First-principles data

r²SCAN run on IrNb5Ta6 (No. 71) finished: bandwidth of hyperbolic dispersion = 0.00 eV, average interband dielectric loss factor ε″ over the 800–2500 nm band = 38
r²SCAN run on X2-Sc2SiO5 finished: density-of-states mass of conduction electrons = 6.4 m0, effective conduction band density of states (300 K) = 4e+20 per cm³, spacing of the two lowest CBs = 0.10 eV, hole effective mass = 4.9 m0, hole DOS effective mass = 10 m0, VB effective density of states at 300 K = 8.1e+20 per cm³
HSE run on DyWO4Br (P-1) (remark: 4f levels left out) finished: calculated E_g^dir = 3.96 eV, calculated fundamental gap including spin–orbit effects = 3.63 eV, calculated E_g^dir (with SOC) = 3.88 eV
r²SCAN run on Ga3ZnBa (No. 119) finished: C11 = 92.4 GPa, C12 = 28.4 GPa, C13 = 39.0 GPa, C33 = 86.8 GPa, C44 = 44.4 GPa, C66 = 36.5 GPa